First-principles data

| formula | symmetry | system | method | lowest optical phonon at the zone centre (negative if imaginary) [cm⁻¹] |
|---|---|---|---|---|
| C₆H₆N₂O₂Te | P1̄, no. 2 | 0.5 GPa | PET-OMat-S+D3(BJ) (machine-learned potential) | 50.51 |